Calculated properties

Calculations on the molybdenum interstitial (Moᵢ) in 4H-carborundum (4H polytype, charge +2, spin 1, about Cs symmetry, nucleus: Si with 4 C at 1.86 to 1.88 Å, 3.97 Å from the atom with the most spin) with PBEsol on HSE06 geometries (remark: the ground state is unsure; the isotropic part lacks core polarization) yield an isotropic part of the ²⁹Si hyperfine tensor of 3.62 MHz and a b(²⁹Si) (A∥ = a + 2b) of 0.11 MHz.

Calculations on the chromium-zinc pair (Crᵢ–Zn_Si) in diamond cubic elemental silicon (charge -1, spin 5/2, about C3v symmetry, nucleus: Si with 4 Si at 2.32 to 2.36 Å, 4.83 Å from the atom with the most spin, mean of 3 alike) with r2SCAN on HSE06 geometries (remark: the isotropic part lacks core polarization) yield an isotropic part of the ²⁹Si hyperfine tensor of -9.59 MHz and a b(²⁹Si) (A∥ = a + 2b) of -0.47 MHz.